Simulation summary

When tetragonal GaCuTa4 (I422) is calculated with r2SCAN meta-GGA, the mean density of states in a window of roughly ±0.2 eV centred on EF is 0.582 states/eV per atom.
When cubic Ru3V (Pm-3m) is calculated with OFR2, the mean density of states in a window of roughly ±0.2 eV centred on EF is 1.158 states/eV per atom and the ⟨vF⟩ is 4.436 10⁵ m/s.
We ran HSE06 hybrid DFT on trigonal V2TiSi2C5 (P3m1) and found that its mean density of states in a window of roughly ±0.2 eV centred on EF is 0.290 states/eV per atom.
When TaCuAg (P4/nmm) is calculated with HSE06 hybrid DFT, the mean density of states in a window of roughly ±0.2 eV centred on EF is 0.387 states/eV per atom.
We ran DFT-LDA on tetragonal AuPdTi (I4mm) ((110) plane strained biaxially by -1.5%) and found that its mean density of states in a window of roughly ±0.2 eV centred on EF is 0.500 states/eV per atom, its ⟨vF⟩ is 3.745 10⁵ m/s, its strain-induced change in total energy is 9.887 meV atom⁻¹ and its mean in-plane stress (negative in compression) is -7.081 GPa.
We ran v2-sregTM on hexagonal GeHgSeTe (P-6m2) and found that its mean density of states in a window of roughly ±0.2 eV centred on EF is 0.079 states/eV per atom.
We ran DFT (PBEsol) on orthorhombic SnTaV2 (Cmcm) and found that its mean density of states in a window of roughly ±0.2 eV centred on EF is 0.840 states/eV per atom, its VRH shear modulus G is 80.07 GPa, its isotropic Young's modulus in the Voigt–Reuss–Hill (VRH) scheme is 208.2 GPa, its Poisson's ratio from the Hill-averaged bulk and shear moduli is 0.300, its longitudinal sound velocity vl (polycrystalline) is 5.167 km/s and its vt (polycrystal) is 2.762 km/s.
When In4BiSb3 (I4mm) (at 0.5 GPa) is calculated with r2SCAN-L, the mean density of states in a window of roughly ±0.2 eV centred on EF is 0.315 states/eV per atom.
When hexagonal PbSn2Si (P-6m2) (uniaxially strained by -1% along [0001]) is calculated with DFT (PBEsol), the mean density of states in a window of roughly ±0.2 eV centred on EF is 0.206 states/eV per atom, the strain-induced change in total energy is 0.660 meV atom⁻¹ and the uniaxial stress (+ tensile, − compressive) is -0.734 GPa.
We ran optB88-vdW on cubic NiF3 (Pm-3m) and found that its mean density of states in a window of roughly ±0.2 eV centred on EF is 1.167 states/eV per atom, its ⟨vF⟩ is 1.932 10⁵ m/s, its spin polarisation of the electronic states near the Fermi level is -69.67 % and its largest single-site spin moment (m_max) is 0.432 μB.
When tetragonal Pt2Mo2Ti3Hf (I4mm) ((110) plane strained biaxially by +2.4%) is calculated with rev-vdW-DF2, the mean density of states in a window of roughly ±0.2 eV centred on EF is 0.644 states/eV per atom, the strain-induced change in total energy is 14.21 meV atom⁻¹ and the mean in-plane stress (negative in compression) is 5.985 GPa.
We ran SCAN on hexagonal AlNi2Zr (P63/mmc) and found that its mean density of states in a window of roughly ±0.2 eV centred on EF is 0.649 states/eV per atom.
When trigonal Cu2ScYGe2 (P3m1) (at the lattice parameters of YScAu2Ge2) is calculated with DFT (PBEsol), the mean density of states in a window of roughly ±0.2 eV centred on EF is 0.206 states/eV per atom.
We ran rSCAN on Ti3Mo2Zn (Cmmm) and found that its mean density of states in a window of roughly ±0.2 eV centred on EF is 0.856 states/eV per atom.
We ran r2SCAN meta-GGA on rhombohedral HgO (R3m) (at the lattice parameters of CdO) and found that its mean density of states in a window of roughly ±0.2 eV centred on EF is 0.084 states/eV per atom.
When tetragonal Ag3CaGe (P4mm) is calculated with DFT (PBEsol), the mean density of states in a window of roughly ±0.2 eV centred on EF is 0.456 states/eV per atom, the VRH shear modulus G is 20.91 GPa, the isotropic Young's modulus in the Voigt–Reuss–Hill (VRH) scheme is 57.07 GPa, the elastic tensor component C11 is 82.70 GPa, the elastic tensor component C12 is 50.91 GPa and the elastic tensor component C13 is 73.63 GPa.